When monoclinic ordered ScZr₁.₅Ti₀.₅NbC₄ (C2/m, #12) is calculated with HSE06 hybrid DFT, the computed Eg is 0.00 eV.
We ran DFT-LDA on hexagonal Mo₂CSi (P6̄m2, #187) and found that its density of states N(E) averaged over approximately EF ± 0.4 eV is 0.495 states/eV per atom.
When tetragonal AuAg₂In (1 0 0) (I4/mmm, #139) (d_slab = 4.1 Å) is calculated with HSE06 hybrid DFT (remark: doubtful), the density of states N(E) averaged over approximately EF ± 0.2 eV is 0.201 states/eV per atom.
We ran HSE06 hybrid DFT on a (110)-oriented film of Pd₂AuBi (approx. thickness 9 Å, Ag instead of the outermost Au) and found that its computed Eg is 0.00 eV.